Q: What does PBEsol on HSE06 geometries give for Si on As's site next to a vacancy of Ga in zinc-blende GaAs in F-43m (charge -1, spin 1/2, about Cs symmetry, nucleus: As with 3 Ga at 2.42 to 2.46 Å, 3.74 Å from the atom with the most spin, mean of 2 alike) (remark: this charge is never the stable one; not a gapped ground state in this method; the isotropic part lacks core polarization; in a test radical the isotropic part was over 25% off the all-electron value)?
A: The isotropic part of the ⁷⁵As hyperfine interaction is 103 MHz and the ⁷⁵As dipolar hyperfine coupling A_dip (A∥ = A_iso + 2A_dip) is 15.2 MHz.

Q: What does HSE06 give for C-site Cl complexed with Si-site As in 4H-SiC (4H polytype, charge -1, spin 1/2, on the hexagonal site of C and the hexagonal site of Si, about C1 symmetry, nucleus: As with 3 C at 1.91 Å and 3 Si at 2.52 to 2.53 Å, part of the defect, 4.18 Å from the atom with the most spin) (remark: the isotropic part lacks core polarization; in a test radical the isotropic part was over 25% off the all-electron value)?
A: The isotropic part of the ⁷⁵As hyperfine interaction is -1.02 MHz and the ⁷⁵As dipolar hyperfine coupling A_dip (A∥ = A_iso + 2A_dip) is -0.03 MHz.

Task: estimate the PBEsol on HSE06 geometries result for As on C's site next to interstitial C in C in Fd-3m (charge 0, spin 1/2, about Cs symmetry, nucleus: As with 5 C at 1.79 to 2.01 Å, part of the defect, 2.41 Å from the atom with the most spin) (remark: its atoms moved far from the named sites; the isotropic part lacks core polarization; in a test radical the isotropic part was over 25% off the all-electron value).
Answer: isotropic part of the ⁷⁵As hyperfine interaction -1.40 MHz and ⁷⁵As dipolar hyperfine coupling A_dip (A∥ = A_iso + 2A_dip) 0.42 MHz

Task: estimate the PBEsol on HSE06 geometries result for Ga-site As in beta-Ga2O3 (charge +1, spin 1/2, on the Ga site with 4 O at a mean 1.84 Å, about Cs symmetry, nucleus: As with 4 O at 1.77 to 1.92 Å, part of the defect and with the most spin) (remark: this charge is never the stable one; the isotropic part lacks core polarization; in a test radical the isotropic part was over 25% off the all-electron value).
Answer: isotropic part of the ⁷⁵As hyperfine interaction 4232 MHz and ⁷⁵As dipolar hyperfine coupling A_dip (A∥ = A_iso + 2A_dip) 41.6 MHz

Q: What does PBEsol on HSE06 geometries give for O-site S complexed with Si-site As in quartz (SiO2) in P3221, No. 154 (charge 0, spin 1/2, about C1 symmetry, nucleus: As with 3 O at 1.75 to 1.79 Å and 1 S at 2.34 Å, part of the defect, 2.34 Å from the atom with the most spin) (remark: the isotropic part lacks core polarization; in a test radical the isotropic part was over 25% off the all-electron value)?
A: The isotropic part of the ⁷⁵As hyperfine interaction is 3256 MHz and the ⁷⁵As dipolar hyperfine coupling A_dip (A∥ = A_iso + 2A_dip) is 48.4 MHz.

Q: What does HSE06 give for N-site P complexed with N-site As in wurtzite GaN (charge +1, spin 1/2, about C1 symmetry, nucleus: As with 4 Ga at 2.29 to 2.35 Å, part of the defect and with the most spin) (remark: the isotropic part lacks core polarization; in a test radical the isotropic part was over 25% off the all-electron value)?
A: The isotropic part of the ⁷⁵As hyperfine interaction is 114 MHz and the ⁷⁵As dipolar hyperfine coupling A_dip (A∥ = A_iso + 2A_dip) is 129 MHz.